DFT results

* trigonal Rb3DyV2O8 in P-3m1: r²SCAN energy separation ΔE to the next valence band 0.00 eV
* SrBe2F6 in C2/c: r²SCAN energy separation ΔE to the next valence band 0.00 eV
* orthorhombic CsH2F3 in P2_12_12_1: r²SCAN energy separation ΔE to the next valence band 0.00 eV
* monoclinic K2CdP2O6 in C2/m: r²SCAN energy separation ΔE to the next valence band 1.02 eV
* trigonal Cs3Ag(SeO4)2 in P-3m1: r²SCAN energy separation ΔE to the next valence band 0.00 eV
* BaCuTeF in P4/nmm: r²SCAN energy separation ΔE to the next valence band 0.00 eV
* AgCuCdSiSe4 in I-4: r²SCAN energy separation ΔE to the next valence band 0.00 eV
* orthorhombic Rb4Al2S5 in Pna2_1: r2SCAN+rVV10 energy separation ΔE to the next valence band 0.00 eV
* monoclinic Ba2CeZrS6 in P2_1/c: r2SCAN+rVV10 energy separation ΔE to the next valence band 0.00 eV
* monoclinic Cs3Rb2KF6 in C2/m: r²SCAN energy separation ΔE to the next valence band 0.00 eV
* Fr5RbF6 in C2/m: r²SCAN energy separation ΔE to the next valence band 0.01 eV
* triclinic GaPSeS3 in P1: r²SCAN energy separation ΔE to the next valence band 0.58 eV
* monoclinic C17H14BFN2O2 in P2_1: r2SCAN+rVV10 energy separation ΔE to the next valence band 0.23 eV
* tetragonal CaBiSe2F in P4/nmm: r2SCAN+rVV10 energy separation ΔE to the next valence band 0.00 eV
* Ba3Pa2As2O5 in I4/mmm: r²SCAN energy separation ΔE to the next valence band 0.00 eV
* RaSrTe2 in R-3m: r2SCAN+rVV10 energy separation ΔE to the next valence band 0.00 eV
* cubic Tl3NpO6 in Fm-3m: r²SCAN energy separation ΔE to the next valence band 0.63 eV
* monoclinic SrAgScS3 in P2_1/m: r²SCAN energy separation ΔE to the next valence band 0.41 eV
* monoclinic C10H6Br6HgN2 in C2/m: r2SCAN+rVV10 energy separation ΔE to the next valence band 0.04 eV
* Cs2ZnHfS4 in Fddd: r2SCAN+rVV10 energy separation ΔE to the next valence band 0.00 eV
* orthorhombic Rb2NaInAs2 in Ibam: r2SCAN+rVV10 energy separation ΔE to the next valence band 0.07 eV
* tetragonal SrSnTe2 in P4/mmm: r2SCAN+rVV10 energy separation ΔE to the next valence band 1.34 eV
* monoclinic Ag3AlSe3 in P2_1/c: r2SCAN+rVV10 energy separation ΔE to the next valence band 0.00 eV
* Rb4ZnSb2 in R-3m: r2SCAN+rVV10 energy separation ΔE to the next valence band 0.00 eV